Calculated properties

## a shorted capacitor of tetragonal (P4mm) PbTiO3 (001) between SrO-ended SrRuO3(001) electrodes, 17 cation planes thick, ending in TiO2, at -1% biaxial strain, cubic perovskite SrRuO3 strained to fit the film, abrupt single-domain model
r2SCAN+rVV10 results
remark: not checked against measurements; sensitive to spin; carriers spilled into the film in r2SCAN+rVV10, so barriers and fields reflect a pinned band edge, not the interface
electric flux density D at mid-thickness of the film: 52.7 μC/cm2

## ligand-exchange pathway from ScBr3 + AlH3 to ScHBr2 + AlH2Br in the gas phase
ωB97X-D3(BJ) results
r(Sc–Br) of the reacting bond in the first reactant: 2.41 Å
BO_Mayer(Sc–Br) of the reacting bond in reactant 1: 1.12
Hirshfeld partial charge on the Sc atom of the first reactant: 0.59 e
length of the reacting Al–H bond in the second reactant: 1.59 Å
Mayer's bond order for the reacting aluminum-hydrogen bond in the second-listed reactant: 0.95
aluminum partial charge in reactant 2 (Hirshfeld scheme): 0.49 e

## clean Cu(111) + 6.1 Br/nm², recoil ejection of Br from the surface, T = 0 K, cell area A = 0.66 nm², E_recoil = 3.639 eV, outward and ⊥ surface, outermost Br bound to 3 substrate Cu atoms, single trajectory
r2SCAN molecular dynamics results
backward pull on the Br atom 17.52 fs into the trajectory: 1.63 eV/Å
backward pull on the Br atom 38.69 fs into the trajectory: 1.64 eV/Å
backward pull on the Br atom 64.34 fs into the trajectory: 1.23 eV/Å
backward pull on the Br atom 90.43 fs into the trajectory: 0.84 eV/Å
backward pull on the Br atom 126.15 fs into the trajectory: 0.41 eV/Å

## product complex of the gas-phase protolysis Pt(MeCp)(CH3)3 + CH3OH → Pt(CH3O)(CH3)3 + MeCpH, singlet; MeCpH: 1-methylcyclopentadiene
ωB97X-D3(BJ) results
r_Pt–C (bond cleaved in the reaction): 2.45 Å
MBO of the Pt–C bond that breaks in the reaction: 0.50
r_H–O (bond cleaved in the reaction): 4.55 Å
MBO of the H–O bond that breaks in the reaction: 0.00
Pt-O internuclear distance for the bond formed in going from reactants to products: 2.01 Å
Mayer bond order for the platinum–oxygen bond established in the course of the reaction: 0.63

## β-Si3N4 (P63/m), Ge on N's site, charge -2, spin 1/2, on the N site with 3 Si at a mean 1.74 Å, about Cs symmetry
DD-PBE0 on HSE06 geometries results
remark: this charge is never the stable one
total net spin on germanium atoms: 0.00 electrons
total net spin on nitrogen atoms: 0.37 electrons
total net spin on silicon atoms: 0.62 electrons

## V4Zn5 (I4/mmm)
rev-vdW-DF2 results
maximum phonon frequency without non-analytical term correction (NAC): 317 cm⁻¹
ZPE: 0.033 eV atom⁻¹
vibrational entropy S_vib(298 K), per mol f.u.: 285.1 J/(mol K)

## F interstitial in low-density amorphous InGaZnO4 (5.53 g/cm³), site occupied as fluoride at defect charge -1, F bound 2.01 Å from Ga and 2.26 Å from In, electron chemical potential at the CBM, ½F2 reference state
DD-PBE0 results
remark: a learned potential made the glass; not checked against measurements; one site in one model
formation energy of the defect in the -1 charge state: -3.83 eV

## Al(C2H5)3(ads) → Al(C2H5)2(ads) + C2H5(ads) on θ-CuAl2(001) (Al termination, acetylacetonate precoverage 1.1 nm⁻²), 1.83 nm² cell, acac: acetylacetonate
rev-vdW-DF2 results
remark: this method missed its lab check on clean surfaces' barriers
TS energy vs. gas-phase reactant: -1.15 eV

## 5-atom Cu nucleus on an Al(111) substrate, adsorption only, no surface reaction
RPBE results
remark: the same calculation in r2SCAN+rVV10 missed its lab check
energy of the heaped or upright form less the flat-lying form: 0.75 eV

## Ta2N (P-3m1), randomly distributed B_N substitutional defects, N-site fraction 36%, overall site fraction 12.1/100
LDA on PBEsol geometries results
Fermi-level DOS per atom: 0.34 states/(eV atom)

## theta-Al2O3, V_Al-V_O, charge -2, spin 1/2, on the Al site with 4 O at a mean 1.77 Å and the O site with 3 Al at a mean 1.83 Å, about Cs symmetry, nucleus: Al with 4 O at 1.75 to 1.81 Å, 3.29 Å from the atom with the most spin
hybrid DFT (HSE06) results
remark: the isotropic part lacks core polarization
²⁷Al principal hyperfine constant A_ii (smallest in magnitude): 23.3 MHz
intermediate-magnitude principal value of the ²⁷Al hyperfine tensor: 23.6 MHz
aluminum-27 A-tensor principal value with the largest magnitude: 27.7 MHz

## gas-phase reaction Hf(CH3)2Cp2 + Si(NH2)4 → Hf(NHSi(NH2)3)(CH3)2Cp + CpH, second reactant: a molecular model of an amino group; surface modeled: silicon nitride
transition-state theory with Eckart tunneling on ωB97M-V//ωB97X-D3(BJ) results
remark: not checked against measurements; another of the model's groups binds in the highest saddle, which may lie too low
log10 rate constant (cm3 molecule-1 s-1, 100 °C, high-P limit): -29.4
log10 rate constant (cm3 molecule-1 s-1, 200 °C, high-P limit): -26.8
log10 rate constant (cm3 molecule-1 s-1, 300 °C, high-P limit): -24.9
log10 rate constant (cm3 molecule-1 s-1, 400 °C, high-P limit): -23.6

## antipolar orthorhombic (Pbca) HfO2 with Sn on 6.25% of the cation sites and uncompensated vacancies on 1.56% of the O sites, stress-free, one quasi-random Hf30Sn2O63 cell
r2SCAN+rVV10 results
remark: not checked against measurements
shortest pseudocubic lattice parameter: 4.982 Å
b_pc (a_pc ≤ b_pc ≤ c_pc): 5.059 Å
largest of the three pseudocubic cell lengths: 5.224 Å

## hydroxylated monoclinic HfO2(001) surface (7.6 bridging OH/nm²), surface Hf atom (bonded to 7 O; 1.5 Å below the surface's top heavy atom; one of 4 alike)
PBEsol ΔSCF on r2SCAN+rVV10 geometries results
remark: its lab check passed, but had no case like this; its calibration, in a metal, may not carry over; less sure for a transition metal in a compound
Hf 4f7/2 core-electron binding energy (CEBE) relative to vacuum after calibration to a single measured line: 21.16 eV

## amorphous In-Ga-Zn oxide (In:Ga:Zn = 5:1:3), O atom (bonded to 2 In and 2 Zn; 2.79 Å from the defect) at an O vacancy holding one H (charge +1; as H on metal; the missing O was bonded to 3 In and 1 Zn; nearest metals In at 1.9 Å, In at 2.5 Å, In at 2.5 Å, Zn at 2.6 Å and In at 3.3 Å)
DFT (r2SCAN) results
remark: such values missed their lab check; a learned potential made the glass; includes a lasting rearrangement of the glass; the sign means little, as η is near 1
¹⁷O quadrupolar coupling constant C_Q: -1.75 MHz
quadrupolar asymmetry parameter η_Q: 0.99

## BiBr2 + Br channel of gas-phase BiBr3 dissociation
ωB97M-V//ωB97X-D3(BJ) results
remark: not checked against measurements
bond dissociation energy (BDE) at 0 K: 2.43 eV